DFT results

Task: estimate the DFT (r2SCAN) result for polar orthorhombic zirconia (+1% biaxial strain in the (010) plane).
Answer: min. optical phonon freq. at Γ (imag. as negative) 119.3 cm⁻¹, average high-frequency dielectric constant 5.026 and polarization-averaged long-wavelength refractive index 2.242
Experiment gives unstrained ZrO2 (phase not stated) an electronic permittivity of 4.8 (from refractive index squared) and a refractive index of 2.2 (mean index).